formula & symmetry & case & theory & remark & result \\
\hline
CoMnV6 & Cmmm, no. 65 & -0.75% (010) biaxial strain & PET-OMat-S (machine-learned potential) & - & E_strain 1.658 meV/atom; mean in-plane stress (negative in compression) -2.842 GPa \\
AsBInSb & Pmm2, no. 25 & - & r²SCAN+D4 & - & calculated E_gap 0.00 eV \\
AlGaNa2S4 & C2, no. 5 & - & TASK & doubtful & hole conductivity effective mass (directional harmonic mean) 1.181 mₑ \\
Nb3S4Se4Ti & P3m1, no. 156 & - & optB88-vdW & - & total magnetic moment per atom 0.00 μ_B/atom \\
silver aluminium telluride (AgAlTe2) & Amm2, no. 38 & - & PBEsol & - & K0 47 GPa \\
La2SbSnY & Pmc21, no. 26 & - & PET-MAD-S 1.6 (machine-learned potential) & without LO-TO splitting & top zone-centre optical mode 135 cm^-1 \\
KSe4TaTl2 & I-42m, no. 121 & - & PET-OMat-S (machine-learned potential) & without LO-TO splitting & top zone-centre optical mode 263 cm^-1 \\
Mo2NbSe2Te4 & P3m1, no. 156 & - & r²SCAN+rVV10 & - & heat of formation -0.52 eV/atom \\